DFT results

Within DFT (r2SCAN), sulfur replacing oxygen neighboring arsenic replacing silicon (S$_{\mathrm{O}}$–As$_{\mathrm{Si}}$) in α-quartz SiO$_{2}$ (net charge +1 e) is found to have a Bader charge on a single O atom at 2.2 Å from the defect centre of -1.34 e, a Bader charge on a single O atom at 2.3 Å from the defect centre of -1.33 e, a Bader charge on a single O atom at 2.4 Å from the defect centre of -1.32 e, a Bader charge on a single Si atom at 2.7 Å from the defect centre of 3.13 e, a Bader charge on a single O atom at 3.1 Å from the defect centre of -1.61 e and a Bader charge on a single Si atom at 3.2 Å from the defect centre of 3.23 e. Within DFT (r2SCAN), palladium replacing aluminum (Pd$_{\mathrm{Al}}$) in α-Al$_{2}$O$_{3}$ (lowest-energy configuration for each charge state) (remark: not checked against measurements) is found to have a lowest eigenvalue of the elastic dipole tensor in charge state +1, with the Fermi level at the VBM (positive for lattice expansion) of 6.6 eV, a middle principal elastic dipole moment at charge +1, Fermi level at VBM (sign convention: positive expands the crystal) of 6.6 eV and a largest eigenvalue of the defect force-dipole tensor at charge +1, with the Fermi level at the valence band edge (positive when the defect expands the lattice) of 13.8 eV. Within DFT (LDA), perovskite SrTiO3 with 3 Ba for Sr in 8 formula units (one quasi-random cell, stress-free, space group Cm, pseudocubic axes a ≤ b ≤ c, single domain at 0 K and fixed strain) (remark: the same calculation in r2SCAN+rVV10 missed its lab check; functionals disagree over twofold along one direction; the cell is polar, so this may be a frozen ferroelectric's response; omits the quantum motion that keeps real SrTiO3 non-polar) is found to have a static relative permittivity ε$_{r}$ (lowest principal value) of 179, a second-largest eigenvalue of the total (electronic + ionic) dielectric tensor of 349 and a largest eigenvalue of the static dielectric tensor of 396. Tricarbonyl(trimethylenemethane)ruthenium adsorbed on a full inhibitor layer of acetylacetone (enol) (bound by Hacac → C5H7O2* + ½ H2; 3.3 per nm²) on bare Mo(110) (1.54 nm² cell) was studied in optB88-vdW//r2SCAN+rVV10 (remark: not checked against measurements), where its energy of molecular adsorption, with negative values meaning bound equals -0.66 eV. an isolated slab with 6 metal-atom layers built from bulk antipolar Pbca HfO$_{2}$ in the (010) orientation (indices for (a, b, c) = (10.0, 5.2, 5.0) Å, 2 H$_{2}$O(ads) per 50 Å² on each side) was studied in r2SCAN+rVV10 (remark: not checked against measurements), where its surface excess stress parallel to the cell edge of length 5.04 Å (positive values indicate tension) equals -0.11 N/m, its surface stress τ transverse to the 5.04 Å unit-cell edge (τ > 0 tensile) equals -1.15 N/m and its surface shear stress magnitude along the 5.04 Å cell vector equals 0.00 N/m. The reaction Hf(OtBu)4 → Hf(OtBu)3* + OtBu* (Hf(OtBu)4 = tetrakis(tert-butoxo)hafnium) on bare C54-TiSi2(001) (1.57 nm² cell) was studied in RPBE//r2SCAN+rVV10 (remark: r2SCAN+rVV10 missed its lab check on barriers; the saddle may be that of another motion; the slab has a lower form), where its activation barrier from the adsorbed state equals 0.51 eV and its saddle-point energy relative to the isolated reactants equals 1.20 eV. gaseous XeF3 (name: xenon trifluoride) was studied in CCSD(T)//ωB97X-D3(BJ) (remark: not checked against measurements), where its vertical ionization potential equals 12.02 eV, its first adiabatic ionization energy equals 10.50 eV, its electron affinity (vertical) equals 3.85 eV, its adiabatic EA equals 4.27 eV and its vertical detachment energy of the anion equals 4.56 eV. parallel bilayer MoSe$_{2}$ on the sliding pathway with initial state AbA BcB and final state AbA CaC (layers pressed together at 1 GPa, registry given from bottom to top, anions as capital letters) was studied in optB86b-vdW (remark: not checked against measurements; sensitive to the choice of valence shells), where its energy per unit length of a shear soliton (FK model) equals 1.075 eV/nm, its tensile-type domain boundary energy (Frenkel-Kontorova) equals 1.718 eV/nm and its width of a tensile domain wall in the Frenkel–Kontorova model equals 5.10 nm. Co(PF$_{3}$)$_{3}$(ads) → Co(PF$_{3}$)$_{2}$(ads) + PF$_{3}$(ads) on CoSi$_{2}$(111) with Si termination was studied in optB88-vdW//rev-vdW-DF2 (remark: the same calculation in rev-vdW-DF2 missed its lab check; no saddle, as the path falls straight to the products), where its top of the proposed energy profile, referenced to the adsorbed reactant equals 0.47 eV. a Ge dangling bond (backed by three Ge) near the interface of Al2O3 on Ge(001) (0.7 Å into the Ge from interface 1, the upper (001) face of Ge against Al2O3, total charge +1, reaction: Ge-H → bare Ge + H in a nearby bond) was studied in HISS (remark: one path at one site in one model; the bonds that change differ from those named; an end point may not be fully relaxed; the path dips below its start; not checked against measurements), where its energy of reaction (final minus initial state) equals 0.40 eV. Within r2SCAN+rVV10, barium-doped ZrO$_{2}$ in the polar Pca2_1 phase, Ba on 3.12% of cation sites with compensating V_O on 1.56% of O sites ((001) film, equibiaxial strain 0%, one SQS realization, cell contents Zr$_{31}$BaO$_{63}$) is found to have a ρ of 6.025 g/cm3 and an ω$_{eff}$ of the polar phonons of 300 1/cm. Within vdW-DF2, Ti(OMe)4 adsorbed on bare TiN(100) (coverage 0.86 per nm², intact) (remark: the same calculation in r2SCAN+rVV10 missed its lab check; counts from the monomer, though the vapour can be largely dimers) is found to have an adsorption energy E$_{ads}$ (negative = exothermic) of -3.36 eV. Within r2SCAN+rVV10, a freestanding Hf$_{0.5}$Zr$_{0.5}$O$_{2}$ membrane with (011) faces and 6 cation layers, derived from the polar oIII polymorph (Pca2_1) ([001] polar axis, Hf and Zr on alternating atomic planes, coverage per 37 Å² of 1 OH⁻ (positive face) and 1 H⁺ (negative face)) (remark: not checked against measurements) is found to have an average bond length of 2-fold coordinated O at the negative polar surface of 2.06 Å, an average Bader charge of O bonded to 2 cations at the negative polar face of -1.31 e, an average bond length of 3-fold coordinated O at the negative polar surface of 2.12 Å, an average Bader charge of O bonded to 3 cations at the negative polar face of -1.31 e, a mean metal–OH distance for OH bonded to 2 metal atoms at the negative polar face of 2.20 Å and an average Bader charge q$_{B}$ of OH bridging 2 cations on the negatively polarised face of -0.71 e. the gas-phase reaction Al(CH3)3 + SiH3NHSiH3 → Al(N(SiH3)2)(CH3)2 + CH4 (second reactant: a molecular model of an imide bridge; surface modeled: silicon nitride) was studied in transition-state theory with Eckart tunneling on PBE0-D3(BJ)//ωB97X-D3(BJ) (remark: not checked against measurements), where its log₁₀[k$_{∞}$(100 °C)/(cm³ molec⁻¹ s⁻¹)] equals -16.0, its log₁₀[k$_{∞}$(200 °C)/(cm³ molec⁻¹ s⁻¹)] equals -15.8, its log₁₀[k$_{∞}$(300 °C)/(cm³ molec⁻¹ s⁻¹)] equals -15.6 and its log₁₀[k$_{∞}$(400 °C)/(cm³ molec⁻¹ s⁻¹)] equals -15.5. The reaction Si-O + HCl → Si-Cl + H-O of one molecule with one Si-O bond in amorphous silicon oxycarbide with 9% C and no H (modelled as Si42C10O64) (at one 1.65 Å bond picked for a low transition state, with the attacked Si bonded to 3 O and 1 C, and the leaving O to 2 Si at an angle of 92° to the bond) was studied in r2SCAN+rVV10 (remark: the glass is a bond-switching model; the highest of 2 saddles), where its zero-point energy correction to the transition-state energy relative to the free gas and the empty glass equals -0.01 eV. the elementary step C$_{2}$H$_{2}$_ad → 2 CH_ad on Si-terminated Mo$_{5}$Si$_{3}$(110) was studied in RPBE//rev-vdW-DF2, where its forward activation barrier from the adsorbed reactant equals 1.62 eV and its transition-state energy relative to the gas-phase reactant equals -0.45 eV.